| Crystal | Space group | Case | Functional | Remark | Result |
|---|---|---|---|---|---|
| a single Pt adatom at a close-packed step of W(110) | - | - | RPBE | - | adatom energy at the step bottom relative to the terrace -0.129 eV |
| bond cleavage in CH₃OH* to yield CH₃O* and H* on Ir(111) with an acetylacetonate adlayer of 3.1 ligands nm⁻² | - | 1.61 nm² cell, acac: acetylacetonate | r²SCAN+rVV10//rev-vdW-DF2 | the same calculation in rev-vdW-DF2 missed its lab check on clean surfaces' barriers; the layer has a lower arrangement that the search missed; the layer rearranges into a higher form than its reference, and a lower one may exist; the search may have missed a lower arrangement of the layer; it binds differently on the clean surface; the clean surface's cell may differ in width | transition-state energy relative to that on the clean surface, both referenced to the gas phase 0.45 eV |
| Ga adatom on a free-standing 1H-MoTe₂ monolayer containing a single top-layer Te vacancy | - | where it lands from below | r²SCAN+rVV10 | - | q_Bader(Ga) 0.46 e; Hirshfeld atomic spin moment, Ga 0.00 μB; total spin moment of the cell 1 μB; d_min(Ga–Te) 2.90 Å |
| amorphous Si₃N₄ with NH₂ and NH (rearranged configuration) | - | one impact of a neutral 35 eV Ar atom, incident along the normal, aimed at a point 0.1 Å from the highest Si atom, on a line that passes 0.60 Å from H 0.7 Å above the top and 0.66 Å from N at the top, slab at 0 K, depths below the host's highest atom, negative above it | r²SCAN molecular dynamics | one trajectory, not a mean; a learned potential made the glass | instantaneous depth of the bombarding particle 1 fs into the trajectory -3.65 Å; instantaneous depth of the bombarding particle 6 fs into the trajectory -3.00 Å; instantaneous depth of the bombarding particle 11 fs into the trajectory -2.35 Å; instantaneous depth of the bombarding particle 16.1 fs into the trajectory -1.72 Å; instantaneous depth of the bombarding particle 21.2 fs into the trajectory -1.18 Å; instantaneous depth of the bombarding particle 22.6 fs into the trajectory -1.06 Å |
| monoclinic hafnium dioxide | - | C_{O}–La_{Hf} pair, on the O site with 3 Hf neighbours at a mean 2.08 Å, net spin 1 μB at charge +2 and 2 μB at charge +1, in a metastable form at charge +2 | HISS + one-dimensional multiphonon theory with HSE06 coupling | it has rearranged away from the named sites; one charge is never the lowest (negative U); the host also self-traps holes; from an extrapolated curve; other routes probably dominate; such values missed their lab check badly, and real capture can be far faster | direct MPE hole capture cross section at room temperature (initial charge +1) 2.5e-24 cm² |
| zinc-blende GaAs | F-43m | Co on Ga's site, charge -1, spin 3/2, about Td symmetry, nucleus: Ga with 4 As at 2.45 to 2.46 Å, 6.94 Å from the atom with the most spin, mean of 12 alike | r²SCAN on HSE06 geometries | - | integrated spin magnetization in the atom's Voronoi volume 0.000 electrons |
| a single Ir adatom at a B step (with a triangular microfacet) of Hf(0001) | - | - | RPBE | the same calculation in r2SCAN+rVV10 missed its lab check on metal adatoms; the adatom is metastable, as it's lower once it enters or rearranges the surface | adatom adsorption energy at the lower step edge, referenced to the isolated atom (negative if bound) -8.296 eV |
| pristine TiN(100) after an uptake of 5.6 Cl atoms nm⁻² | - | recoil ejection of TiCl from the surface, kick along the outward normal to the group TiCl as a whole, which has 5 Ti-N bonds to the surface and whose Ti lies 2.25 Å below the highest atom, 0.71 nm² cell at 0 K, one trajectory after a recoil of 8.294 eV | r²SCAN molecular dynamics | - | magnetic moment enclosed by the atom-centred spheres of the TiCl at a simulation time of 157.31 fs 2.00 μB |
| O3 adsorbed on Ru(0001) precovered with 5.9 CH3 per nm² | - | 1.02 nm² cell | RPBE//rev-vdW-DF2 | the same calculation in rev-vdW-DF2 missed its lab check on clean surfaces; includes a transfer of charge that depends on the cell, and is probably overstated; an adsorbed state may be short-lived; only a state on top of the layer, and a chemisorbed one may have been missed; it may split as it lands | E_ad (negative = bound) -0.48 eV |
| h-boron nitride | - | O_{N}–Si_{B} pair, at the measured lattice, charge +1, spin 1/2, about Cs symmetry, nucleus: B with 3 N at 1.44 to 1.45 Å, 3.21 Å from the atom with the most spin, mean of 2 alike | r²SCAN on HSE06 geometries | in a test radical the isotropic part was over 25% off the all-electron value | isotropic hyperfine parameter a for ¹¹B -1.71 MHz; dipolar hyperfine coupling T of ¹¹B (A∥ = a_iso + 2T) 1.08 MHz |
| Nb3Al | Pm-3n | free-standing 0.2 nm thick (100) film, 1 atomic layer, both faces Al/Nb-terminated | r2SCAN | magnetic here, unlike the bulk, perhaps spuriously; functionals differ widely on its moments; another spin state competes | largest atomic moment, m_max 0.96 μB; lowest signed atom-resolved magnetic moment (positive along the largest moment) -0.01 μB; signed sum of atomic magnetic moments in the 3-atom cell 0.96 μB |
| OH-terminated α-cristobalite SiO₂(101) with 4.9 single Si-OH groups per nm² | - | band of the Si-O stretch of OH bonded to Si (mixed with the motion of the slab's own bonds; bend of OH bonded to Si; the higher in wavenumber of 2 such; 7 modes per cell) at the reacting site before the step Zr-O-H* + HfCl4 → Zr-O-HfCl3* + HCl (earlier: ZrCl4 binds at O-H and loses Cl as HCl, then H2O replaces the grafted group's Cl with OH, releasing HCl (three times)), 1.6 nm² cell | r²SCAN+rVV10 | not checked against measurements | out-of-plane IR intensity per cell 400 km/mol |
| breaking of the Zr-O bond by aqueous F⁻ in zirconium silicate modeled as the cluster Zr(OSiH₃)₂(OH)-OSiH₃ | - | 3 further explicit waters, etchant at 1 mol/L, a path on which the metal first binds the new group | ωB97M-V/SMD//B3LYP-D4 | this method missed its lab check; the change with temperature is unreliable; the metal has fewer neighbors than in many solids, so may react far more easily than its film; the metal may hold too few waters; ωB97M-V's barriers on metals are below measured ones; forms with a further bridge, which can be much lower, were left out | Gibbs energy of activation at 80 °C taken as the largest increase from the reactants or any preceding minimum 54.1 kJ/mol; log10 k (Eyring, per bond, k in s⁻¹, 80 °C, 1 M etchant) 4.9 |
| the gas-phase dissociative ionization e⁻ + Ru(allyl)(CO)2 → Ru(allyl)(CO)⁺ + CO + 2 e⁻ | - | - | CCSD(T)//ωB97X-D3(BJ) | not checked against measurements | 0 K thermochemical limit for the reaction 8.93 eV |
| alpha-aluminium oxide | - | Ruᵢ center, charge +3, spin 1/2, about C1 symmetry, nucleus: Ru with 6 O at 1.93 to 2.07 Å and 1 Al at 2.26 Å, part of the defect and with the most spin | HSE06 | - | integrated spin magnetization in the atom's Voronoi volume 0.809 electrons; spin-up minus spin-down s occupation in the atom's PAW sphere 0.003 electrons; integrated p spin density inside the atomic PAW sphere 0.003 electrons; N_d↑ − N_d↓ in the atom's PAW sphere 0.783 electrons; atomic f spin population ρ_f (PAW sphere) 0.001 electrons |
| atomic N adsorbed on bare monoclinic ZrO₂(001) | - | coverage 0.93 per nm² | ωB97M-V//r²SCAN+rVV10 | not checked against measurements; distant slab atoms move, so it may depend on the cell's size; the surface is metastable, as it has a lower form; a bond of the surface opens | energy of adsorption, negative when adsorption is favorable -2.26 eV; adsorption energy using one-half the total energy of free N₂ as the zero 2.75 eV |
| monoclinic indium gallium zinc oxide | P2/m | Al_{Ga}–V_{Ga} pair, with its cations ordered, net spin 1 μB at charge 0 and 0 μB at charge -1 | HISS | one charge is never the lowest (negative U) | mass-weighted lattice relaxation ΔQ between the 0 and -1 charge states 3.64 amu^½ Å; peak atomic displacement for the 0/-1 charge-state pair 0.29 Å |
| zircon-type ZrSiO₄ | - | La_{Zr}–N_{O} pair, charge 0, spin 1, about Cs symmetry, nucleus: O with 1 Si at 1.61 Å, 1 Zr at 2.16 Å and 1 La at 2.34 Å, 2.76 Å from the atom with the most spin | HSE06 | the ground state is unsure | smallest-magnitude principal value of the ¹⁷O hyperfine tensor 0.03 MHz; ¹⁷O A-tensor eigenvalue of intermediate magnitude -0.15 MHz; largest-magnitude principal value of the ¹⁷O hyperfine tensor -3.25 MHz; core-polarisation term of the isotropic ¹⁷O HFCC 0.92 MHz |
| amorphous Ga2O3 | - | Ga atom (bonded to 5 O at 1.90 to 2.00 Å), defect-free, quenched sample 6 | LAK on r²SCAN geometries | such values missed their lab check; a learned potential made the glass | ⁷¹Ga NMR quadrupolar coupling parameter C_Q 22.3 MHz |
| Hf₀.₅Zr₀.₅O₂ in the antipolar Pbca structure, dual-substituted on the cation sublattice with 12.5% Sc and 6.25% W | - | stress-free, one quasi-random Hf13Zr13Sc4W2O64 cell | PBEsol | not checked against measurements | calculated energy gap (counting any defect levels) 2.34 eV |
| bare Mo(110) | - | band of the bend of CH bonded to two C and Mo (the lower in wavenumber of 2 such; one mode per cell) at the reacting site before the step C5H5* + H* → CpH (earlier: CpH dissociates at a bond to H), 1.1 nm² cell | PBEsol | not checked against measurements | out-of-plane IR intensity per cell 7.1 km/mol |
| a-Ta₂O₅ (4.7 OH/nm²) | - | C atom (in C8H26HfN4; bonded to 3 H and N; C-N 1.45 Å; one of 7 alike) of reacted Hf(NMe2)4 (turned into C8H26HfN4 (with H2 from the slab, on O)), coverage 0.79 per nm² | PBEsol ΔSCF on r²SCAN+rVV10 geometries | its lab check passed, but had no case like this; one small patch, and a learned potential made the glass; the surface is metastable, as it has a lower form; other products may be lower | binding energy E_b of the carbon 1s level with respect to the vacuum level of the surface without adsorbates (calibrated to one measured line) 290.76 eV |
| Si2N2O | Cmc21 | Ti on Si's site, net spin 0 μB at charge 0 and 1 μB at charge -1 | DD-r²SCAN | such values missed their lab check | emission linewidth at 0 K for electron capture by the 0 charge state 0.62 eV; 0 K emission peak width (FWHM) for capture of a VBM hole by the -1 charge state 0.62 eV |
| A-lanthanum(III) oxide | - | migration of the Pt interstitial, path: the lowest for long-range travel within one plane, charge +2 | PBEsol | a rival form or path lies close; not checked against measurements | activation volume for migration (positive when the barrier increases with pressure) 3.4 Å³; slope of migration energy vs. tensile biaxial strain in the (001) plane 15 meV/%; smallest signed change in migration barrier per unit tensile strain over all orientations, uniaxial stress along [100] -36 meV/%; maximum strain derivative of the migration barrier over orientations, uniaxial stress along [100] (tensile strain positive) 46 meV/% |
| amorphous phase of In-Ga-Zn-O with 1:1:2 cation stoichiometry | - | O atom (bonded to 3 In and 1 Zn; to 3 In without the defect; 3.89 Å from the defect) at interstitial H (charge -1; as a hydroxyl; nearest metals Ga at 2.3 Å, Ga at 2.4 Å, In at 2.8 Å, In at 2.8 Å and Zn at 2.9 Å) | r2SCAN | not checked against measurements; a learned potential made the glass; it may ionize in a larger cell; metals trap two of the electrons, and in HSE06 such forms are almost never as stable as charge +1; includes a lasting rearrangement of the glass; without the cell's charged background, about 0.2 eV higher per unit of positive charge; with the core hole its sign may differ | initial-state ΔBE(O 1s) vs. the O mean in the defect-free film 0.39 eV; initial-state O 1s core-level binding energy shift relative to the same atom in the defect-free structure 0.49 eV |
| the gas-phase reaction Mo(CO)5(PF3) → Mo(CO)4(PF3) + CO | - | - | a collision-limit estimate on ωB97M(2)//PBE0-D3(BJ) | not checked against measurements | upper-limit estimate of log10(k_∞ / s⁻¹) at T = 200 °C -0.5; upper-limit estimate of log10(k_∞ / s⁻¹) at T = 300 °C 2.8; upper-limit estimate of log10(k_∞ / s⁻¹) at T = 400 °C 5.1 |
| gaseous LaCl3(thf)⁺ | - | doublet, cation of: trichloro(tetrahydrofuran)lanthanum | ωB97X-D3(BJ) | - | vibrational zero-point energy 3.332 eV |
| amorphous In-Ga mixed oxide with a molar In-to-Ga ratio of 3:1 | - | O atom (bonded to 2 In and 1 Ga at 1.83 to 2.20 Å), defect-free, quenched sample 6 | LAK on r²SCAN geometries | such values missed their lab check; a learned potential made the glass; the sign means little, as η is near 1 | ¹⁷O quadrupole coupling constant (C_Q) -3.26 MHz |
| an O vacancy near the interface of SiO2 on Si(111) | - | 2.5 Å into the amorphous SiO2 from interface 2, at a site bonded to 2 Si | HSE06 | one site in one model; the carrier is trapped on other atoms nearby; its rebonding leaves an atom further out short of a bond; the defect moves or rebonds away from this site; this method missed its lab check | U_eff (q = +1) -2.71 eV |
| elemental silicon | - | Au_{Si}–Liᵢ pair, charge +1, spin 3/2, about C3v symmetry, nucleus: Si with 3 Si at 2.34 Å and 1 Au at 2.42 Å, 2.42 Å from the atom with the most spin | r²SCAN on HSE06 geometries | the ground state is unsure | integrated spin magnetization in the atom's Voronoi volume 0.242 electrons |
| interstitial hydrogen in amorphous indium tungsten zinc oxide (In:W:Zn = 3:1:2) | - | charge +1, as a hydroxyl whose O is bonded to Zn at 1.92 Å, Zn at 2.08 Å, Zn at 2.12 Å, with the next O 1.54 Å from H | r2SCAN | a learned potential made the glass; this method's wavenumbers just missed their lab check | O-H stretching frequency in the harmonic approximation 2767 1/cm; O–H distance 1.012 Å; net Bader charge of H 0.63 e |
| N-decorated regular C-C bond near the interface of SiO₂ on polar 4H-SiC faces, model 4 | - | 1.1 Å into the 4H-SiC from interface 1, the Si face, (0001), of 4H-SiC against SiO2 | HSE06 | one site in one model; the passivant doesn't stay bonded at the defect; the defect moves or rebonds away from this site | integrated spin density in charge state +1 0.00 μB; distance from the N atom to its nearest bonded neighbor, Si, in the +1 charge state 1.742 Å; net atomic charge on the N atom from IAO population analysis, charge state +1 -1.09 e |